| formula | case | theory | remark | potential energy relative to the slab at rest and the projectile at infinity [eV] |
|---|---|---|---|---|
| p(2×2) asymmetric-dimer model of clean Si(100) | one impact of a neutral 50 eV Ar atom, incident at 55° from the normal, on a line that passes 1.52 Å from Si 0.7 Å below the top and 1.34 Å from Si 1.4 Å below the top, slab at 0 K, at the moment of the greatest force on the projectile | PBEsol on r2SCAN geometries | not checked against measurements; one trajectory, not a mean | 21.01 |